formula  symmetry  case  observed  method  result
2H-silicon carbide  P6₃mc  substitutional nitrogen impurity at the carbon site (N_C), site fraction 1/18  undoped SiC (2H, P63mc): band gap = 3.2 eV  PBE  calculated widest gap in the density of states around EF 2.560 eV; calculated E_LUMO − E_HOMO 0.000 eV
NiPt₃Si₄  Pm  -  -  r2SCAN  unit cell dimension a 5.463 Å; unit-cell parameter b 3.548 Å; unit-cell parameter c 5.911 Å; ∠(a, c) of the conventional cell 90.19 deg